First-principles data

r2SCAN predicts that AuAlS2 (space group P63/mmc) has a harmonic mean of the directional hole effective masses of 0.632 m0.
rVV10 gives CuAu-ordered CuGaS2 (space group P-4m2) (remark: doubtful: the gap is so narrow that the bands may be inverted) a harmonic mean of the directional hole effective masses of 0.175 m0. Measurements on CuGaS2 (phase not stated) find a hole mass of 0.69 m_e (average).
revTPSS gives Mg2CdZnO4 (space group P-4m2) (remark: doubtful) a harmonic mean of the directional hole effective masses of 0.679 m0.
MVS gives BaSrCd2O2S2 (space group P3m1) a harmonic mean of the directional hole effective masses of 1.471 m0.
r2SCAN gives BrHIK (space group No. 186) a harmonic mean of the directional hole effective masses of 2.345 m0, a highest Gamma-point phonon wavenumber of the calculated cell of 1438 cm⁻¹ and a mixing enthalpy with respect to P63/mmc KHBr2 and P63/mmc KHI2 of 2.077 meV per atom.
PBEsol gives Ca2N4SnZr (space group No. 10) a harmonic mean of the directional hole effective masses of 0.376 m0, a G_Hill of 108.3 GPa, an E_Hill of 265.1 GPa, a Poisson's ratio from the Hill-averaged bulk and shear moduli of 0.224 and a speed of sound (longitudinal, polycrystalline) of 7.433 km/s.
PBEsol predicts that CaLiS3Sc (space group No. 12) has a harmonic mean of the directional hole effective masses of 0.584 m0, a G_Hill of 41.07 GPa, an E_Hill of 102.2 GPa, a Poisson's ratio from the Hill-averaged bulk and shear moduli of 0.244 and a speed of sound (longitudinal, polycrystalline) of 6.618 km/s.
HSE06 predicts that Ba2Pb2SbSe2Br (space group I4/mmm) has a harmonic mean of the directional hole effective masses of 0.382 m0 and a highest Gamma-point phonon wavenumber of the calculated cell of 148.5 cm⁻¹.
PBEsol predicts that Cd6STe5 (space group No. 21) has a harmonic mean of the directional hole effective masses of 0.148 m0, a G_Hill of 14.47 GPa, an E_Hill of 39.10 GPa, a Poisson's ratio from the Hill-averaged bulk and shear moduli of 0.351 and a speed of sound (longitudinal, polycrystalline) of 3.316 km/s.
r2SCAN gives La2LuScO6 (space group P-6m2) a harmonic mean of the directional hole effective masses of 1.684 m0.
r²SCAN+D3(BJ) predicts that double perovskite La2LiNbO6 (remark: doubtful) has a harmonic mean of the directional hole effective masses of 2.402 m0.
GAM predicts that Br2Cl4HfRb2 (space group No. 139) (remark: doubtful) has a harmonic mean of the directional hole effective masses of 1.578 m0.
WC gives Ba2SeH2 (space group I4/mmm) a harmonic mean of the directional hole effective masses of 1.539 m0, a G_Hill of 18.74 GPa, an E_Hill of 48.33 GPa, a single-crystal elastic constant C11 of 80.55 GPa and a single-crystal elastic constant C12 of 15.25 GPa.
r2SCAN gives aluminum niobate (space group No. 216) (remark: doubtful) a harmonic mean of the directional hole effective masses of 2.347 m0.
r2SCAN predicts that IrKSe2 (space group No. 160) has a harmonic mean of the directional hole effective masses of 0.965 m0.
vdW-DF-cx gives AlCoLiV (space group No. 216) (remark: doubtful: the gap is so narrow that the bands may be inverted) a harmonic mean of the directional hole effective masses of 0.379 m0.
LDA predicts that AgI5Li4 (space group No. 160) has a harmonic mean of the directional hole effective masses of 0.616 m0.
HLE16 gives In2O5Sr2 (space group No. 121) (remark: doubtful) a harmonic mean of the directional hole effective masses of 2.406 m0.
HISS predicts that MgAg2SiSe4 (space group I-42m) has a harmonic mean of the directional hole effective masses of 0.823 m0, a G_Hill of 17.20 GPa, an E_Hill of 46.64 GPa, a single-crystal elastic constant C11 of 69.15 GPa, a single-crystal elastic constant C12 of 47.58 GPa and a single-crystal elastic constant C13 of 45.25 GPa.
PBEsol gives CdSe2TeZn2 (space group No. 36) a harmonic mean of the directional hole effective masses of 0.206 m0, a G_Hill of 21.49 GPa, an E_Hill of 57.08 GPa, a Poisson's ratio from the Hill-averaged bulk and shear moduli of 0.328 and a speed of sound (longitudinal, polycrystalline) of 3.850 km/s.
r²SCAN+SOC predicts that Ge2P6SiZn3 (space group No. 5) has a harmonic mean of the directional hole effective masses of 0.249 m0 and a mixing enthalpy with respect to P-4m2 ZnGeP2 and P-4m2 ZnSiP2 of -0.522 meV per atom.
r2SCAN gives O4PbZr (space group No. 119) (remark: doubtful) a harmonic mean of the directional hole effective masses of 4.051 m0.
PBEsol gives Br6GeTlY (space group No. 149) a harmonic mean of the directional hole effective masses of 1.715 m0, a G_Hill of 5.65 GPa, an E_Hill of 15.15 GPa, a single-crystal elastic constant C11 of 31.64 GPa and a single-crystal elastic constant C12 of 19.11 GPa.
r2SCAN gives AgRhS2 (space group No. 166) a harmonic mean of the directional hole effective masses of 0.924 m0.
PBEsol gives CdMoO8SrW (space group No. 82) (remark: doubtful) a harmonic mean of the directional hole effective masses of 2.353 m0.
r²SCAN+D3(BJ) gives AuIn3O6 (space group No. 2) a harmonic mean of the directional hole effective masses of 1.212 m0.
PBEsol gives Br4In2KNa (space group No. 10) a harmonic mean of the directional hole effective masses of 0.901 m0, a G_Hill of 7.45 GPa, an E_Hill of 19.77 GPa, a highest Gamma-point phonon wavenumber of the calculated cell of 140.5 cm⁻¹, a Poisson's ratio from the Hill-averaged bulk and shear moduli of 0.328 and a speed of sound (longitudinal, polycrystalline) of 2.739 km/s.
r2SCAN predicts that Pb4S4TeZn (space group No. 44) has a harmonic mean of the directional hole effective masses of 0.645 m0.
PBEsol gives scandium oxysulfide (space group No. 164) a harmonic mean of the directional hole effective masses of 0.677 m0, a G_Hill of 79.12 GPa, an E_Hill of 201.7 GPa, a single-crystal elastic constant C11 of 244.9 GPa and a single-crystal elastic constant C12 of 107.4 GPa.
WC predicts that AuCuGa2O4 (space group P-6m2) (remark: doubtful: the gap is so narrow that the bands may be inverted) has a harmonic mean of the directional hole effective masses of 0.476 m0.
rVV10 gives Mo4SeTe7 (space group No. 8) a harmonic mean of the directional hole effective masses of 1.760 m0.
r2SCAN predicts that C7PbSi6 (space group No. 119) has a harmonic mean of the directional hole effective masses of 0.811 m0.